Computed values

With DFT (PBEsol), we obtain for CaPb4Te5 in I4/m a volume per atom of 33.1 Å³ per atom.
With DFT (r2SCAN), we obtain for bismuth incorporated on the manganese sublattice in Cs2MnBr6 in Fm-3m (1/4 substitution) a cell parameter a of 10.84 angstrom, a doped-site bond distance d_avg, averaged over the 6 nearest neighbours of 2.777 angstrom and a volumetric strain based on volume per atom of 2.349 %.
With PET-MAD-S 1.6 (machine-learned potential), we obtain for indium incorporated on the aluminum sublattice in LaYAgAl in P4mm (1/8 substitution) a ΔE_sub of -0.34 eV.
Calculations on NiSe2 in P-3m1 with r2SCAN+D3(BJ) yield a cell parameter a of 3.541 angstrom, a c-axis length of 4.954 angstrom, a crystallographic density Dx of 6.689 g cm⁻³, an average nearest-neighbor distance ⟨dNN⟩ of 2.380 angstrom and a mean interlayer distance of 4.954 angstrom. Experimentally, NiSe2 (penroseite, Pa-3) has a density of 6.7 g/cm³ (from X-ray cell).
With DFT (r2SCAN), we obtain for Li substituting for Cu in L12 AuCu3 in Pm-3m (1 in 24) a N(E) within ~0.4 eV of EF of 0.282 states/eV per atom.
With hybrid DFT (HSE06), we obtain for a (110)-oriented film of CoPtCuAl5 (≈8 Å thick, Al → Ti substitution at the outermost Al sites) a WF of 4.38 eV.
With mBEEF, we obtain for TaNbAl2F10 in C2/m (remark: doubtful: the cells may differ in a second way, such as a distortion that only some of them made, so their differences needn't come from the stated change) a N(E) within ~0.4 eV of EF of 0.778 states/eV per atom.
Calculations on a (010) slab of NbCoB2 in Pnma (thickness t = 7.9 Å) with DFT (LDA) yield a calculated E_gap of 0.00 eV.
Calculations on Rb3Tl3Cl2Br4 in Cm with DFT (PBEsol) (remark: doubtful) yield a directionally averaged hole effective mass (harmonic mean) of 1.616 m_0.
Calculations on Sc3InAl4N8 in Cm with hybrid DFT (HSE06) yield a calculated largest spacing between adjacent energy levels near the Fermi level of 2.369 eV and a calculated E_LUMO − E_HOMO of 2.369 eV.
Calculations on Ti4CoGe3 in I4/mcm with hybrid DFT (HSE06) yield a calculated E_gap of 0.00 eV.
With DFT (r2SCAN), we obtain for a neutral copper antisite on the aluminum site (next to 8 Cu and 4 Ni) in NiCu5Al2 in P4/mmm (calculated in a cell of 32 atoms) an average outward breathing displacement of the defect's nearest neighbours of -0.007 angstrom and a max. displacement of host atoms of 0.029 angstrom.
Calculations on a sheet of Hf3PtS8 in P2/m (2 layers) with DFT (r2SCAN) yield an electron affinity (EA) of 5.13 eV.
With DFT (r2SCAN), we obtain for silicon incorporated on the phosphorus sublattice in a sheet of MgPSe3 (25% Si doping) (remark: doubtful) a WF of 6.56 eV.
Calculations on YScPd2Ga2 in P-3m1 with hybrid DFT (HSE06) yield a N(E) within ~0.2 eV of EF of 0.413 states/eV per atom.
Calculations on the (110) surface of HgTl in Pm-3m (10.6 Å film) with HSE03+SOC yield a WF of 3.88 eV.
Calculations on a neutral Hg vacancy in CsNaHgTe2 in C2/m (30-atom cell, from the pure elements) with hybrid DFT (HSE06) (remark: doubtful: it includes the strain energy of another functional's geometry) yield a defect formation enthalpy ΔHf of 2.11 eV.
Calculations on selenium incorporated on the phosphorus sublattice in InGa3PAs3 in P3m1 (1/4 substitution) with PBEsol+D3 (remark: doubtful: it includes the strain energy of another functional's geometry) yield a ΔE_sub of 0.06 eV.
With DFT (LDA), we obtain for UCoP2 in P4/nmm a calculated E_gap of 0.00 eV.
Calculations on a (010) slab of Pd4BiAs3 in Imm2 (thickness t = 6.0 Å) with r2SCAN+SOC yield a WF of 5.07 eV.
With DFT (r2SCAN), we obtain for Mg2GaSbN4 in Pmc2_1 a bulk modulus B0 of 140 GPa.
Calculations on Fe5Al2Si in Fmmm with DFT (PBEsol) yield a highest spin magnetic moment among all atomic sites of 2.104 μB.
Calculations on nitrogen incorporated on the carbon sublattice (site 1 of 2) in Ti5C4O in R-3m (1/16 substitution) with DFT (r2SCAN) yield a N(E) within ~0.4 eV of EF of 0.381 states/eV per atom.
With GAM, we obtain for a neutral carbon-site vacancy in Ti5NbCN5 in P3m1 (vs. pure elements, 48 atoms/cell) (remark: doubtful: it includes the strain energy of another functional's geometry) a defect formation enthalpy ΔHf of -0.08 eV.